compound	space group	system	functional	remark	conduction-band effective mass [m_0]
triclinic C14H14Cl2HgN2O	P-1, no. 2	-	HSE06+D3	doubtful	3.04
triclinic Ge4RuP4	P1, no. 1	-2.25% strain applied along the [100] axis	MVS	-	0.27